Within r2SCAN on r2SCAN+rVV10 geometries, a surface Ga atom (bonded to 3 As, and to Si of the adsorbate; 0.2 Å below the adsorbate-free surface's top heavy atom) beside the adsorbed product of the step Si2Cl6 → SiCl3* + SiCl3* (SiCl3 = trichlorosilyl) on bare (110) face of GaAs (0.74 nm⁻² coverage) (remark: the product may have lower forms) is found to have a Bader charge of Ga (ground state) of 0.61 e and a Bader charge of Ga (with the core hole, counting its charge) of 0.47 e.